Calculated properties

niobium hydride (Nb2H) (C2/m) was studied in PBEsol, where its E_form equals -0.18 eV/atom.
Cs2Na2Mg4As3P (I4mm) was studied in r2SCAN, where its E_form equals -0.77 eV/atom.
magnesium zinc sulfide (MgZn5S6) (P3m1) was studied in SCAN+rVV10 (remark: doubtful: the cell isn't fully relaxed), where its E_form equals -1.09 eV/atom.
Au3Al (P63/mmc) was studied in SCAN (remark: doubtful: it includes the strain energy of another functional's geometry), where its E_form equals -0.30 eV/atom.
lanthanum indium germanide (La2InGe) (Fm-3m) was studied in PBEsol, where its E_form equals -0.56 eV/atom.
the K-Sr-Pd-Ag compound KSrPdAg (Amm2) was studied in HSE06 (remark: doubtful: it includes the strain energy of another functional's geometry), where its E_form equals -0.21 eV/atom.
Within PBEsol, copper(I) nitride (Cu3N) (P6_322) is found to have an E_form of 0.38 eV/atom. In experiments on Cu3N (Pm-3m), the formation enthalpy is 17.8 kcal/mol, or 0.193 eV/atom (298 K).
hafnium tantalum gallium nitride (HfTa3Ga2N2) (P3m1) was studied in optPBE-vdW (remark: doubtful: it includes the strain energy of another functional's geometry), where its E_form equals -0.74 eV/atom.
FeNi3 (I4/mmm) was studied in LDA (remark: doubtful: it includes the strain energy of another functional's geometry), where its E_form equals -0.02 eV/atom.
Within LDA, NaBaOH (P4/nmm) (remark: doubtful: it includes the strain energy of another functional's geometry) is found to have an E_form of -1.51 eV/atom.
Within rSCAN, Pb4O2SBr2 (C2/m) (remark: doubtful: it includes the strain energy of another functional's geometry) is found to have an E_form of -1.18 eV/atom.
tungsten molybdenum oxide (W3MoO8) (Pmm2) was studied in rVV10, where its E_form equals -2.02 eV/atom.
Within HSE06, Zr4PtGa (I422) is found to have an E_form of -0.65 eV/atom.
Al2BN2P (Imm2) was studied in PET-OMat-S (machine-learned potential), where its E_form equals -0.85 eV/atom.
Within PBEsol, Heusler TiFe2Sn is found to have an E_form of -0.35 eV/atom.
the La-Ag compound LaAg5 (F-43m) was studied in vdW-DF-cx, where its E_form equals -0.17 eV/atom.
Within LDA, Pt3Pd3Ag3CdIn2 (Cmm2) (remark: doubtful: it includes the strain energy of another functional's geometry) is found to have an E_form of -0.27 eV/atom.
vanadium germanide (V5Ge) (Cmmm) was studied in r2SCAN+SOC (remark: doubtful: it includes the strain energy of another functional's geometry), where its E_form equals -0.22 eV/atom.
Within PBEsol, Ga2AlP2Sb (I-4m2) is found to have an E_form of -0.30 eV/atom.
iridium nickel palladium silicide (Ir4NiPd3Si4) (I-42m) was studied in AM05 (remark: doubtful: it includes the strain energy of another functional's geometry), where its E_form equals -0.45 eV/atom.
Within LDA, tin platinum oxide (SnPt3O8) (C2/m) is found to have an E_form of -1.13 eV/atom.
Within r2SCAN, SrCaC4N4S4 (C2) is found to have an E_form of -0.58 eV/atom.
HfSi3C4 (R3m) was studied in mBEEF, where its E_form equals -0.20 eV/atom.
Within r2SCAN, the Zr-Co-Cu compound Zr2Co2Cu (Immm) is found to have an E_form of -0.18 eV/atom.
Within r2SCAN+D3(BJ), Be4TeSe3 (Amm2) is found to have an E_form of -0.71 eV/atom.
Within LDA, K2TeO4 (I4/mmm) (remark: doubtful: it includes the strain energy of another functional's geometry) is found to have an E_form of -1.75 eV/atom.
BaAgAl3 (I4mm) was studied in r2SCAN, where its E_form equals -0.27 eV/atom.
Within rVV10, W2O2ClF5 (C2/m) is found to have an E_form of -2.33 eV/atom.
K5AgO2Te (P4/mmm) was studied in PBEsol, where its E_form equals -1.02 eV/atom.
Within HSE06, Rh7Ga (Fm-3m) is found to have an E_form of -0.26 eV/atom.
Within r2SCAN+rVV10, beryllium mercury zinc selenide (BeHg2Zn2Se5) (I-4m2) is found to have an E_form of -0.57 eV/atom.
B2PN (P-4m2) was studied in HSE06, where its E_form equals -0.34 eV/atom.